Calculated properties

| crystal | space group | case | method | remark | result |
|---|---|---|---|---|---|
| hexagonal CaIrO3 (calcium iridate) | P6322, No. 182 | (11-20) facet, top layer O, then 2 O | DFT (r2SCAN) | - | work function 4.54 eV |
| rhombohedral SrBiO3(11-20) | R3, No. 146 | top layer O, then 2 O, from the bulk band edges | DFT (r2SCAN) | - | electron affinity χ 3.15 eV |
| Tl3TeCl7 | Cm | - | r2SCAN+rVV10 | - | volume per atom 32.1 Å³/atom |
| monoclinic hafnium oxide | P21/c, No. 14 | lanthanum-magnesium pair (La_Hf–Mg_Hf) | hybrid DFT (HSE06) | the host may rearrange around La_Hf–Mg_Hf(+2); the host may rearrange around La_Hf(+2); the host may rearrange around Mg_Hf(+2) | binding energy E_b (Fermi level at the host's own trapped hole's level, positive = bound) 0.38 eV |
| SrGa2As2 | P2/m | (001) surface, ending in Ga over As and Sr and, on the other side, ending in Ga over As | DFT (r2SCAN) | - | mean specific surface energy 0.53 J m-2; tensile surface stress averaged over both faces and all in-plane directions 0.2 N/m |
| orthorhombic La2Zr2O7 (lanthanum zirconate) | Cmc21, No. 36 | (100) facet, top layer La2Zr2O7, then La2Zr2O7, from the bulk band edges | DFT (r2SCAN) | - | electron affinity χ 1.15 eV |
| monoclinic Cu2HgSiTe2Se2 | C2, No. 5 | lithium atom occupying a mercury lattice site | hybrid DFT (HSE06) | - | acceptor ionization energy (0/-) 0.02 eV; (0/-) charge transition level below the CBM 0.82 eV |
| mawbyite (PbFe2(AsO4)2(OH)2) | - | (001) facet, top layer half a plane of PbO2, then As | r2SCAN+U | - | μ_loc (topmost Fe atoms) 4.00 μB |